1. cubic FeBe5 (F-43m), in the ferromagnetic phase: DFT-LDA electronic density of states near the Fermi level (within about 0.4 eV) 0.567 states/eV per atom, spin polarisation near the Fermi level -46.22 %, maximum local spin moment 1.187 Bohr magnetons
2. hexagonal InAs (P63mc), in the unit cell of InSb: r²SCAN bulk modulus K 17 GPa [experiment: unstrained InAs (phase not stated): bulk modulus = 57.9 GPa (293 K, from single-crystal elastic constants)]
3. hexagonal ZnNi6Ti (P-6m2): GGA-PBEsol electronic density of states near the Fermi level (within about 0.2 eV) 1.096 states/eV per atom, spin polarisation near the Fermi level -17.84 %, maximum local spin moment 0.089 Bohr magnetons
4. rhombohedral COS (R3m), biaxial ε_∥ = -1%, (10-10) plane: r2SCAN+rVV10 m_e* 1.48 m₀